First-principles data

compound, space group, system, theory, remark, result, lab value
HfZrN, Cmmm, "(100) slab, thickness t = 11.2 Å", PBEsol, -, electron work function 3.56 eV, -
MgCu₃, R-3m, "(11-20) slab, thickness t = 6.8 Å", PBEsol, -, electron work function 3.89 eV, -
1:2 ordered perovskite barium magnesium niobate, -, "neutral missing O atom (next to 2 Nb), relative to the pure elements, supercell of 30 atoms", PBEsol, -, E_form 6.24 eV, -
In₂AlAsSb₂, P3m1, "(11-20) slab, thickness t = 4.5 Å", r2SCAN, doubtful: it includes the strain energy of another functional's geometry, surface energy 0.36 J/m², -
AgAl3, C2/m, "(010) surface, 4.4 Å film", PBE+D3(BJ), -, surface energy 1.31 J/m², -
Al4Ga2NP2As3, Cm, -, LDA, -, ΔE_f -0.46 eV per atom, -
Mo₃CrN₄, P-6m2, "substitutional W impurity at the Mo site (site 2 of 2), 1 in every 12 substituted", PBE, doubtful, average DOS within approximately ±0.4 eV of the Fermi level 0.551 states/eV per atom, -
GaAlAsSb, P3m1, -, HSE06@PBE, -, calculated energy gap 0.71 eV, -
TiSiO₄ (titanium orthosilicate), C2, "substitutional N impurity at the O site (site 1 of 2), 25% N doping, in-plane biaxial strain of +0.5%, (110) orientation (pseudocubic {100})", PBE, -, a-axis lattice constant 8.149 Å; lattice constant b 7.990 Å; c 5.712 Å; ⟨d⟩ from the doped site to its 2 NNs 1.783 Å; relative variation of the volume per atom 3.257 %, -
ZB indium phosphide, -, "(110) slab, thickness t = 10.5 Å", PBE, -, CBM depth below vacuum 4.13 eV, "electron affinity = 4.38 eV (single crystal, (110) face, photoelectric threshold minus gap)"
SnGeS₃Se, P3m1, "neutral missing S atom (site 3 of 3), calculated in a cell of 24 atoms", LDA, -, calculated E_gap (HOMO-LUMO) 0.000 eV, -
CuI (copper(I) iodide), P3m1, "two-dimensional (2D) nanosheet, number of layers: 4", PBE+D3, -, cleavage energy 0.31 J/m², -
Na2LiF3, P-3m1, "(10-10) surface, 5.5 Å film", PBE+D4, doubtful: it includes the strain energy of another functional's geometry, surface energy 0.61 J/m², -
Pt₂Pd₂Te₇S, Cm, closely spaced dopants, PET-MAD-S 1.6 (machine-learned potential), -, defect pairing energy (negative when pairing is favourable) -0.073 eV, -
Sn3Ge4Si3, R3m, "neutral Ge vacancy (next to 3 Ge and 1 Sn), 30-atom cell, from the pure elements", PET-OMAD-S+D3(BJ) (machine-learned potential), -, E_form 1.97 eV, -
wurtzite aluminum nitride, -, -, r2SCAN, doubtful: it includes the strain energy of another functional's geometry, ΔE_f -1.69 eV per atom, "formation enthalpy = -318.4 kJ/mol (wurtzite, 300 K)"